Calculated properties

| compound | space group | system | functional | result |
|---|---|---|---|---|
| monoclinic MnC6N6H8O2 | C2/m | - | sX-LDA | calculated widest band gap in the vicinity of the Fermi level 5.474 eV; calculated HOMO-LUMO energy gap ΔEHL 5.474 eV; maximum local spin moment 4.688 μB |
| SrCoRuGe2 | I-4m2 | - | GGA-PBEsol | average DOS within approximately ±0.4 eV of the Fermi level 0.546 states/eV per atom |
| tetragonal Pt4 Ta1 Zn3 | P4/mmm | Pt_Zn[0] (site 2 of 2), 32-atom supercell | HSE | average DOS within approximately ±0.4 eV of the Fermi level 0.287 states/eV per atom |
| trigonal B1 Ga2 P3(11-20) | P3m1 | d_slab = 3.6 Å | GGA-PBEsol | electron affinity χ 3.99 eV |